Computed values

Sn₂ScLa₂ (No. 71) was studied in DFT (r2SCAN), where its λep equals 0.252 and its conduction-electron mean free path at 300 K equals 4.852 nm. Zn₄YCa (No. 216) was studied in TPSS, where its calculated VBM–CBM gap equals 0.00 eV. Within DFT (PBEsol), InSrClBr₂ (No. 11) is found to have an effective mass of electrons of 0.95 m0. Within DFT (r2SCAN), In₂Cu₃ScO₆ (No. 164) is found to have a calculated VBM–CBM gap of 0.85 eV. Sr4ZnS5 (I4/mmm) was studied in DFT (r2SCAN), where its D_calc equals 3.726 g/cc, its average distance from each atom to its closest neighbor equals 2.777 Å, its a equals 4.213 Å, its lattice parameter c equals 28.93 Å and its Zn-site bond length averaged over the 6 nearest neighbours equals 2.839 Å. Within vdW-DF-C09, Zn5SSe2Te2 (I4mm) is found to have a density of states within about 0.2 eV of the Fermi energy of 0.167 states/eV per atom. Cr2ZnB (P63/mmc) was studied in DFT (PBEsol), where its formation enthalpy equals 0.05 eV per atom. Within hybrid DFT (HSE06), Hg₄Pb₂Se₃S₃ (No. 1) (+3% (001) biaxial strain, out-of-plane dimension fixed) is found to have a calculated VBM–CBM gap of 1.83 eV. Pd₃Sc₂Ca (No. 123) was studied in DFT (PBEsol), where its mean atomic volume equals 18.7 A^3/atom. AuK₅P₂ (No. 166) was studied in MACE-MPA-0+D3(BJ) (machine-learned potential), where its incompressibility equals 25 GPa. Within r2SCAN+rVV10, Nb₂TaS₂Se₄ (No. 156) (cell parameters taken from TaPt₂S₂Se₄) (remark: without LO-TO splitting) is found to have a highest-frequency Γ mode without LO–TO splitting of 356 cm⁻¹. BaSbAs (No. 38) (at 1.5 GPa) was studied in HSEsol, where its calculated VBM–CBM gap equals 0.00 eV. Within mBEEF, AgTl2AsTe2 (I-4m2) is found to have a formation enthalpy of -0.14 eV per atom. Rb3AgTe (P63/m) was studied in optB88-vdW, where its calculated VBM–CBM gap equals 0.00 eV. PdY₂Te (No. 166) was studied in r2SCAN+SOC, where its formation enthalpy equals -1.19 eV per atom. Within HSE06+D3, H₃SBr (No. 160) (-1.5% [1-100] uniaxial strain) (remark: without LO-TO splitting) is found to have a highest-frequency Γ mode without LO–TO splitting of 2252 cm⁻¹. Mg3BN3 (P63/mmc) (+1% biaxial strain in the (11-20) plane) was studied in DFT (PBEsol), where its softest optical mode frequency at q = 0 (negative if unstable) equals 53.49 cm⁻¹. SnCdNa₂Se₄ (No. 82) was studied in TASK, where its direction-averaged hole mass mh (harmonic mean) equals 0.810 m0. Pb₄BeSSe₄ (No. 160) was studied in B3PW91, where its calculated minimum direct band gap equals 2.259 eV. Within hybrid DFT (HSE06), K₂RbCsBr₄ (No. 10) (remark: without LO-TO splitting) is found to have a highest-frequency Γ mode without LO–TO splitting of 117 cm⁻¹. Cs2CaO2 (P-3m1) was studied in WC, where its mean atomic volume equals 23.0 A^3/atom. Within DFT (r2SCAN), Co4Ni2Pt3 (C2/m) is found to have a total magnetic moment per atom of 1.10 μ_B/atom. Within DFT (r2SCAN), Li₇O₂Cl₃ (No. 139) is found to have an a of 3.826 Å, a lattice parameter c of 20.43 Å, a D_calc of 2.076 g/cc, an average distance from each atom to its closest neighbor of 2.074 Å, a min. O–1NN distance of 1.891 Å and a largest O–ligand distance in the first coordination shell of 1.930 Å. half-Heusler CaLiP was studied in DFT (PBEsol), where its effective mass of electrons equals 0.62 m0.